| Formula | Space group | Case | Method | Result |
|---|---|---|---|---|
| Pt₂W | Immm, #71 | (101) slab | learned potential, on a structure that it relaxed and DFT didn't | N adsorption energy from a machine-learned potential (structure relaxed with the same potential) -0.08 eV; O adsorption energy from a machine-learned potential (structure relaxed with the same potential) -0.52 eV; adsorption energy of N relative to that of O from a machine-learned potential (structures relaxed with the same potential) 0.44 eV |
| Co5Ir3P4 | P-4m2 | (001) surface | PET-MAD, on a structure that it relaxed and DFT didn't | N adsorption energy from a machine-learned potential (structure relaxed with the same potential) -0.58 eV; O adsorption energy from a machine-learned potential (structure relaxed with the same potential) 0.47 eV; adsorption energy of N relative to that of O from a machine-learned potential (structures relaxed with the same potential) -1.05 eV |
| Tm2BC2 | I4/mmm | (110) surface | PET-MAD, on a structure that it relaxed and DFT didn't | N adsorption energy from a machine-learned potential (structure relaxed with the same potential) 0.04 eV |
| In₂NiY | Cmcm, #63 | (010) slab | learned potential, on a structure that it relaxed and DFT didn't | N adsorption energy from a machine-learned potential (structure relaxed with the same potential) -0.74 eV |
| GaV₃N | Cmcm, #63 | (001) slab | learned potential, on a structure that it relaxed and DFT didn't | N adsorption energy from a machine-learned potential (structure relaxed with the same potential) -1.98 eV |
| CoZrP | Pnma, #62 | (001) slab | learned potential, on a structure that it relaxed and DFT didn't | N adsorption energy from a machine-learned potential (structure relaxed with the same potential) -1.66 eV |
| NiCo₂Ta | P4/mmm, #123 | (111) slab | learned potential, on a structure that it relaxed and DFT didn't | N adsorption energy from a machine-learned potential (structure relaxed with the same potential) -0.63 eV |